formula & symmetry & case & functional & remark & result \\
\hline
YAu2 & I4/mmm & (001) surface, 4.5 Å film & r2SCAN+SOC & - & work function 4.48 eV \\
β-manganese tetraborate & - & Sn at the B position (SnB) (site 1 of 2), on 1 of 16 sublattice sites & PBEsol & - & calculated widest gap near the Fermi level 0.802 eV; calculated gap between filled and empty levels 0.428 eV \\
W3Mo2Ge2Si8 & C2/m & In substituting for Ge, 1 in 6 & MS-PBEl & doubtful: it includes the strain energy of another functional's geometry & substitution energy 1.74 eV \\
Ge2Si3 & C2/c & (001) surface, 9.3 Å film, hydrogen-capped & r²SCAN & - & ionization potential 4.96 eV \\
Sr2Pt4NiSi3 & P-4m2 & Sn at the Si position (SnSi) (5-fold site), on 1 of 12 sublattice sites & PBEsol & - & density of states within about 0.4 eV of the Fermi level 0.645 states/eV per atom \\
SrMgLaIn & F-43m & - & PBEsol & - & elastic constant C44 33.78 GPa; Poisson's ratio (Hill average) 0.252; longitudinal speed of sound in a polycrystal 3.627 km/s; transverse speed of sound in a polycrystal 2.089 km/s; elastic Debye temperature 219.6 K \\
SrPdCuAsSb & P4/nmm & - & HSE06 & doubtful: it includes the strain energy of another functional's geometry & formation energy -0.73 eV/atom \\
LuHCl & - & neutral Cl vacancy in a sheet, 24-atom cell & r2SCAN+SOC & doubtful & work function 3.82 eV \\
Mg2Zn5O7 & C2/m & Ag at the Zn position (AgZn) (site 1 of 3), on 1 of 15 sublattice sites & PBEsol & - & net spin moment of the cell 1 μB; largest spin moment on one atom 0.358 μB \\
La2Ir3AgSb4 & P-4m2 & Pt at the Ir position (PtIr) (4-fold site), on 1 of 12 sublattice sites & r2SCAN+SOC & doubtful: it includes the strain energy of another functional's geometry & substitution energy -1.04 eV \\
Bi4Ta2O11 & P-1 & Hf at the Ta position (HfTa) (site 1 of 2), on 1 of 4 sublattice sites & PBEsol & doubtful: the cell isn't fully relaxed & substitution energy 0.41 eV \\
Sc4Rh5In & P4/mmm & (110) facet, t_film = 4.5 Å & PBEsol & - & work function 4.11 eV \\
IrN2 (iridium pernitride) & P2_1/c & Nb at the Ir position (NbIr), 6.25% Nb doping & HSE06 & - & calculated widest gap near the Fermi level 1.043 eV; calculated gap between filled and empty levels 1.043 eV \\
Sr3MgAl8 & R3m & neutral Sr-on-Mg antisite defect (SrMg), vs. pure elements, 48 atoms/cell & r²SCAN & - & formation energy -1.15 eV \\
Ta4VGe3 & I4/mcm & - & PBEsol & - & calculated band gap 0.00 eV \\
YbH2O2Cl & P2_1/m & Hf at the Yb position (HfYb), 25% Hf doping & r2SCAN-L & - & density of states within about 0.4 eV of the Fermi level 0.155 states/eV per atom \\